HfTi<sub>2</sub>TaO<sub>8</sub> [Imm2, orthorhombic] was studied in r²SCAN+rVV10, where its DOS within ~0.4 eV of E<sub>F</sub> equals 0.278 states/eV per atom, its degree of spin polarisation around E<sub>F</sub> equals 74.55 % and its maximum site-projected spin moment equals 0.521 μB.
Within DFT-PBEsol, Ni<sub>4</sub>Ag<sub>5</sub>Sn<sub>3</sub> [P3m1, trigonal] (in the Ni<sub>4</sub>Cu<sub>5</sub>Sn<sub>3</sub> lattice) is found to have a mean nearest-neighbour distance of 2.495 Å and an average distance from the Ag site to its first coordination shell of 2.728 Å.
Al<sub>8</sub>As<sub>7</sub>Sb [Pm, monoclinic] ([010] axis strained uniaxially by +1.2%) was studied in DFT-r2SCAN, where its cell length a equals 9.642 Å, its unit cell dimension b equals 4.097 Å, its c equals 9.644 Å, its mass density equals 3.762 g/cc, its mean nearest-neighbour distance equals 2.470 Å and its d<sub>min</sub>(Sb–first shell) equals 2.603 Å.
Within PET-MAD-S 1.6 (machine-learned potential), Pb3HfNb2O9 [Cmmm] (+2% biaxial strain in the (100) plane, other dimensions held) is found to have a strain energy per atom of 13.53 meV per atom and a ⟨σ<sub>∥</sub>⟩ (tension positive) of 7.644 GPa.
Within DFT-PBE, PtPdMn<sub>4</sub> [R-3m, rhombohedral] (remark: not the ground state) is found to have a DOS within ~0.2 eV of E<sub>F</sub> of 0.829 states/eV per atom, a degree of spin polarisation around E<sub>F</sub> of -59.21 % and a maximum site-projected spin moment of 3.833 μB.
Within DFT-PBEsol, EuSrAsI [R3m, rhombohedral] is found to have a mean atomic volume of 32.6 A^3/atom.
Within PET-MAD-S 1.6 (machine-learned potential), Cs<sub>4</sub>SnWCl<sub>12</sub> [P4/mmm, tetragonal] is found to have a lowest ω<sub>opt</sub>(Γ) (< 0 if imaginary) of 40.91 1/cm.
Within rev-vdW-DF2, InGaBiCl [P3m1] (on the lattice of InGaSbCl) is found to have a DOS within ~0.2 eV of E<sub>F</sub> of 0.337 states/eV per atom.
Within PBE+D3, SiO2 [Cc] (-3% uniaxial strain along [100]) (remark: doubtful) is found to have a reciprocal of the direction-averaged inverse hole effective mass of 3.284 m_e.
Within PET-OMat-S (machine-learned potential), Zr<sub>5</sub>TiN<sub>6</sub> [C2/m, monoclinic] ([001] axis strained uniaxially by +4.5%) is found to have a mean atomic volume of 12.0 A^3/atom.
Y<sub>2</sub>MoN<sub>2</sub>O<sub>2</sub> [P-6m2, hexagonal] (pressure: 2.5 GPa) was studied in DFT-HSE06, where its magnetic moment equals 0.22 μB/atom.
Within MACE-MPA-0 (machine-learned potential), PbNbO<sub>3</sub> [Pm-3m, cubic] is found to have a mean atomic volume of 14.0 A^3/atom.